Computed values

monoclinic IrTeSe₄ [C2/m, #12] by r²SCAN+rVV10 → resistivity times mean free path along worst axis 29.6 ×10⁻¹⁶ Ω m²
tetragonal BaRhPtGe₂ [I-4m2, #119] by DFT (r2SCAN) → resistivity times mean free path along worst axis 25.7 ×10⁻¹⁶ Ω m²
orthorhombic Ni₃Zn [Pmmn, #59] by DFT (r2SCAN) → resistivity times mean free path along worst axis 10.4 ×10⁻¹⁶ Ω m², spin polarisation of current 63 %
tetragonal GdPd₂Si₂ [I4/mmm, #139] by DFT (r2SCAN) → resistivity times mean free path along worst axis 16.6 ×10⁻¹⁶ Ω m²
orthorhombic Ni₂Cu₃Ga₈ [Cmmm, #65] by DFT (r2SCAN) → resistivity times mean free path along worst axis 10.7 ×10⁻¹⁶ Ω m²
tetragonal SrMgSn₂ [P4/mmm, #123] by DFT (r2SCAN) → resistivity times mean free path along worst axis 15.5 ×10⁻¹⁶ Ω m²
monoclinic SrSnSi [C2/m, #12] by DFT (r2SCAN) → resistivity times mean free path along worst axis 141 ×10⁻¹⁶ Ω m²
orthorhombic LaNi₅Ge₂ [Immm, #71] by DFT (r2SCAN) → resistivity times mean free path along worst axis 21.3 ×10⁻¹⁶ Ω m²
BaSrAu2Bi2 [P-3m1] by r²SCAN+rVV10 → resistivity times mean free path along worst axis 846 ×10⁻¹⁶ Ω m²
tetragonal Ca₂HfRh₄As₃ [P-4m2, #115] by DFT (r2SCAN) → resistivity times mean free path along worst axis 28.5 ×10⁻¹⁶ Ω m²
tetragonal TiPd₆Te [P4/mmm, #123] by DFT (r2SCAN) → resistivity times mean free path along worst axis 18.5 ×10⁻¹⁶ Ω m²
tetragonal HfNb₂Ga₄ [I4/mmm, #139] by DFT (r2SCAN) → resistivity times mean free path along worst axis 33.9 ×10⁻¹⁶ Ω m²
orthorhombic YScCo₂Ga [Imm2, #44] by DFT (r2SCAN) → resistivity times mean free path along worst axis 36.6 ×10⁻¹⁶ Ω m²
hexagonal Ta₂Cu₃Ge [P6₃/mmc, #194] by DFT (r2SCAN) → resistivity times mean free path along worst axis 20.3 ×10⁻¹⁶ Ω m²
tetragonal BaMg₂Ir₂ [I4/mmm, #139] by DFT (r2SCAN) → resistivity times mean free path along worst axis 190 ×10⁻¹⁶ Ω m²
trigonal Ta₅Mo₄ [P-3m1, #164] by DFT (r2SCAN) → resistivity times mean free path along worst axis 8.97 ×10⁻¹⁶ Ω m²
trigonal K₃DyOs₂O₉ [P-3m1, #164] by DFT (r2SCAN) → resistivity times mean free path along worst axis 162 ×10⁻¹⁶ Ω m²
tetragonal NaHg₆Tl [P4/mmm, #123] by DFT (r2SCAN) → resistivity times mean free path along worst axis 21.5 ×10⁻¹⁶ Ω m²
rhombohedral Sr₃Pt₈Sn [R3m, #160] by DFT (r2SCAN) → resistivity times mean free path along worst axis 20.7 ×10⁻¹⁶ Ω m²
CrPt5Sb [P4/mmm] by DFT (r2SCAN) → resistivity times mean free path along worst axis 16.9 ×10⁻¹⁶ Ω m², spin polarisation of current 36 %
Pt2AuSi4 [R-3m] by DFT (r2SCAN) → resistivity times mean free path along worst axis 30.5 ×10⁻¹⁶ Ω m²
Sr2Pd4AgSn3 [P-4m2] by DFT (r2SCAN) → resistivity times mean free path along worst axis 26.6 ×10⁻¹⁶ Ω m²
tetragonal CrAg₃Au₁₂ [P4/mmm, #123] by DFT (r2SCAN) → resistivity times mean free path along worst axis 12.2 ×10⁻¹⁶ Ω m², spin polarisation of current 0.0 %
tetragonal LaPdSb₂ [P4/nmm, #129] by r²SCAN+rVV10 → resistivity times mean free path along worst axis 54.6 ×10⁻¹⁶ Ω m²
orthorhombic TiVB₂ [Amm2, #38] by DFT (r2SCAN) → resistivity times mean free path along worst axis 15.2 ×10⁻¹⁶ Ω m²
γ-TiAl [P4/mmm, #123] by DFT (r2SCAN) → resistivity times mean free path along worst axis 13.8 ×10⁻¹⁶ Ω m²
orthorhombic BaPd₂Ag₁₀ [Fmmm, #69] by DFT (r2SCAN) → resistivity times mean free path along worst axis 18.6 ×10⁻¹⁶ Ω m²
tetragonal Sr₂ZrPt₇Ge₃ [I-4m2, #119] by DFT (r2SCAN) → resistivity times mean free path along worst axis 104 ×10⁻¹⁶ Ω m²
monoclinic La₆Rh₂O [P2₁/c, #14] by DFT (r2SCAN) → resistivity times mean free path along worst axis 44.5 ×10⁻¹⁶ Ω m², spin polarisation of current 6 %
Hf2Ru5B2As [P4/mbm] by DFT (r2SCAN) → resistivity times mean free path along worst axis 51.3 ×10⁻¹⁶ Ω m²
hexagonal Y₃CrAl₃Sn₂ [P-62m, #189] by DFT (r2SCAN) → resistivity times mean free path along worst axis 41.2 ×10⁻¹⁶ Ω m²
tetragonal Pd₅InAs [P4/mmm, #123] by DFT (r2SCAN) → resistivity times mean free path along worst axis 38.3 ×10⁻¹⁶ Ω m²